Calculated properties

1. NaPtPuO₆ in P-31c: HSE calculated energy band gap 2.1 eV
2. LiMgInMo₃O₁₂ in P-1: HSE calculated energy band gap 4.8 eV
3. Fr₂RbScAt₆ in Fm-3m: r²SCAN+rVV10 calculated energy band gap 2.4 eV
4. Ti3AtCl7 in Cm: HSE calculated energy band gap 1.2 eV
5. CsWAsO₆ in Ima2: HSE calculated energy band gap 3.8 eV
6. Na₂AgCuF₈ in P-1: HSE calculated energy band gap 3.5 eV
7. pyrochlore Ca₂Ir₂O₇: HSE calculated energy band gap 0.1 eV
8. C16H18S2 in P-1: HSE calculated energy band gap 4.2 eV
9. Tl₂Ra₂Ca₂Cu₃O₁₀ in Imm2: HSE calculated energy band gap 0.0 eV
10. CaZrO₃ in R3c: GW (G0W0@r²SCAN) calculated energy band gap 6.7 eV
11. CdPdO₃ in R-3: HSE calculated energy band gap 2.5 eV
12. HfSeS in P21/m: HSE calculated energy band gap 1.4 eV
13. C₇H₈Br₂ in P-1: HSE calculated energy band gap 2.7 eV
14. BaSrZnF₆ in P-31c: HSE calculated energy band gap 7.5 eV
15. C₃H₇NS in P2₁2₁2₁: HSE calculated energy band gap 3.8 eV
16. Tl₃SCl in C2/m: HSE calculated energy band gap 0.6 eV
17. Cs₃Cd₂F₇ in I4/mmm: HSE calculated energy band gap 5.8 eV
18. Tl₂HoInI₆ in R3: HSE (remark: 4f levels left out) calculated energy band gap 3.1 eV
19. Sr₂MgAg₃ in Fmmm: r²SCAN calculated energy band gap 0.0 eV
20. Cu₂ZnF₈ in P2₁/c: HSE calculated energy band gap 3.1 eV
21. CsLaMo2O8 in P-3m1: r²SCAN calculated energy band gap 4.6 eV
22. La₄SnTeSe₂ in Imma: HSE calculated energy band gap 0.0 eV
23. Rb₂YOs₃O₁₂ in R-3m: HSE calculated energy band gap 0.0 eV
24. CsMgMnCl₆ in C2: HSE calculated energy band gap 1.9 eV
25. Y₂O₂Se in P-3m1: HSE calculated energy band gap 3.2 eV
26. Ba₄PdTi₂O₁₀ in Cmce: HSE calculated energy band gap 3.6 eV
27. CsLa(CO3)2 in C2/c: HSE calculated energy band gap 6.1 eV
28. Ba6IrS2Br3 in C2/m: HSE calculated energy band gap 0.0 eV
29. NiTi(PO₄)₂ in R3: r²SCAN+U calculated energy band gap 2.7 eV
30. In₂P₂O₇ in P2₁/c: r²SCAN calculated energy band gap 4.2 eV
31. CoNi₂GeH in P4/mmm: HSE calculated energy band gap 0.0 eV
32. ScAl(BO₃)₂ in R-3: HSE calculated energy band gap 6.4 eV